Calculated properties

TiSi3C4 [Cm], (010) surface, 6.3 Å film
functional: HSEsol
ionization potential: 5.51 eV

PbCdOCl₂(010) slab [P2₁/c], 12.1 Å thick
functional: GGA-PBEsol
ionization potential: 6.94 eV

ZrS₂Br₂, atomically thin sheet
functional: r²SCAN+D3(BJ)-ATM
ionization potential: 6.43 eV

Li₄OBr₂(100) slab [I4/mmm], 9.7 Å thick
functional: HSE
ionization potential: 6.56 eV

Cs₂In₂As₂S, film, in (110) orientation,, thickness: approx. 12 Å, indexing: ordered cell, substitution: Rb for outermost Cs
functional: SCAN+rVV10
ionization potential: 3.72 eV

CsNa₂F₃(010) slab [Immm], 4.6 Å thick
functional: HSE
ionization potential: 7.76 eV

ZrTiO₄(100) slab [P4̄2₁m], 9.4 Å thick
functional: OFR2
ionization potential: 7.30 eV

BaSr₄O₅(010) slab [C2/m], 5.5 Å thick
functional: GGA-PBEsol
ionization potential: 2.83 eV

AgBi₂S₃Cl(010) slab [P2₁/m], 4.0 Å thick
functional: DFT-LDA
ionization potential: 5.52 eV

CsAgSnCl6 [P312], (11-20) surface, 10.2 Å film
functional: HSE
ionization potential: 7.24 eV

Mo₂S₂SeTe, atomically thin sheet
functional: GGA-PBEsol
remark: doubtful
ionization potential: 5.10 eV

ilmenite-type ZnSnO3 [R-3], (11-20) surface, 10.6 Å film
functional: BEEF-vdW
ionization potential: 7.28 eV

Li4CuNCl2 [Immm], (100) surface, 7.2 Å film
functional: HSE
ionization potential: 4.04 eV

TbH2O2Cl [P21/m], (010) surface, 3.6 Å film
functional: HSE03
remark: not the ground state; doubtful: the cells may differ in a second way, such as a distortion that only some of them made, so their differences needn't come from the stated change
ionization potential: 7.01 eV

InGa₄P₄Sb(100) slab [Imm2], 6.0 Å thick
functional: GGA-PBEsol
ionization potential: 5.22 eV

CaZnO₂(001) slab [Pnma], 10.7 Å thick
functional: r²SCAN
ionization potential: 6.12 eV

CsTlCu₂Cl₄(100) slab [I222], 18.4 Å thick
functional: SG4
ionization potential: 5.12 eV

LiN3 [R-3m], (11-20) surface, 9.7 Å film
functional: sX-LDA
ionization potential: 6.72 eV

Ba₂PbF₆(001) slab [Immm], 12.8 Å thick
functional: HISS
ionization potential: 6.70 eV

In₃NSb₂(100) slab [I4̄m2], 6.3 Å thick
functional: HISS+SOC
ionization potential: 4.66 eV

La₂PbI₂ [R3̄m], atomically thin sheet, 2L
functional: rVV10
ionization potential: 4.45 eV

wurtsalt ZnZrN2 [P3m1], (11-20) surface, 6.5 Å film
functional: HSE
ionization potential: 4.93 eV

Hg₃STe₂(010) slab [Imm2], 6.7 Å thick
functional: r²SCAN
ionization potential: 5.25 eV

TlMnVCl₆(112̄0) slab [P312], 9.5 Å thick
functional: GGA-PBEsol
ionization potential: 5.31 eV